DFT results

compound & space group & method & result \\
\hline
Mg$_{2}$Ag$_{3}$Al & Cmmm, #65 & DFT (r2SCAN) & absorptive part of the interband relative permittivity at 0.5 eV 49; absorptive part of the interband relative permittivity at 0.75 eV 19; absorptive part of the interband relative permittivity at 1 eV 11; absorptive part of the interband relative permittivity at 1.25 eV 11; absorptive part of the interband relative permittivity at 1.5 eV 14; absorptive part of the interband relative permittivity at 2 eV 26 \\
Ca$_{6}$MgZn & I4/mmm, #139 & DFT (r2SCAN) & absorptive part of the interband relative permittivity at 3 eV 3.7; absorptive part of the interband relative permittivity at 5 eV 2.6 \\
K$_{2}$Au & I4/mcm, #140 & DFT (r2SCAN) & absorptive part of the interband relative permittivity at 3 eV 3.7; absorptive part of the interband relative permittivity at 5 eV 2.2 \\
LaAuSnS & R$\bar{3}$m, #166 & r2SCAN+rVV10 & absorptive part of the interband relative permittivity at 3 eV 12; absorptive part of the interband relative permittivity at 5 eV 7.5 \\
BaBi$_{2}$Sb & P4/mmm, #123 & r2SCAN+rVV10 & absorptive part of the interband relative permittivity at 0.5 eV 83; absorptive part of the interband relative permittivity at 0.75 eV 62; absorptive part of the interband relative permittivity at 1 eV 46; absorptive part of the interband relative permittivity at 1.25 eV 37; absorptive part of the interband relative permittivity at 1.5 eV 24; absorptive part of the interband relative permittivity at 2 eV 13 \\
La$_{3}$Cu$_{2}$Zn$_{7}$ & R$\bar{3}$m, #166 & DFT (r2SCAN) & absorptive part of the interband relative permittivity at 3 eV 9.4; absorptive part of the interband relative permittivity at 5 eV 7.5 \\
Hf4PtN2 & Cmcm & DFT (r2SCAN) & absorptive part of the interband relative permittivity at 3 eV 10; absorptive part of the interband relative permittivity at 5 eV 7.9 \\
Ag$_{3}$Zn & P4/mmm, #123 & DFT (r2SCAN) & absorptive part of the interband relative permittivity at 3 eV 4.1; absorptive part of the interband relative permittivity at 5 eV 3.6 \\
Hf3Zr3AlSb2 & P-62m & DFT (r2SCAN) & absorptive part of the interband relative permittivity at 0.5 eV 36; absorptive part of the interband relative permittivity at 0.75 eV 32; absorptive part of the interband relative permittivity at 1 eV 32; absorptive part of the interband relative permittivity at 1.25 eV 38; absorptive part of the interband relative permittivity at 1.5 eV 34; absorptive part of the interband relative permittivity at 2 eV 21 \\
CuAu$_{3}$Ge & P2$_{1}$/m, #11 & DFT (r2SCAN) & absorptive part of the interband relative permittivity at 3 eV 13; absorptive part of the interband relative permittivity at 5 eV 5.8 \\
Ba$_{2}$Pt$_{6}$SnSb & C2/m, #12 & DFT (r2SCAN) & absorptive part of the interband relative permittivity at 0.5 eV 41; absorptive part of the interband relative permittivity at 0.75 eV 32; absorptive part of the interband relative permittivity at 1 eV 30; absorptive part of the interband relative permittivity at 1.25 eV 25; absorptive part of the interband relative permittivity at 1.5 eV 23; absorptive part of the interband relative permittivity at 2 eV 19 \\
CaHfBi & P4/nmm, #129 & r2SCAN+rVV10 & absorptive part of the interband relative permittivity at 0.5 eV 0.31; absorptive part of the interband relative permittivity at 0.75 eV 3.9; absorptive part of the interband relative permittivity at 1 eV 9.9; absorptive part of the interband relative permittivity at 1.25 eV 14; absorptive part of the interband relative permittivity at 1.5 eV 19; absorptive part of the interband relative permittivity at 2 eV 13 \\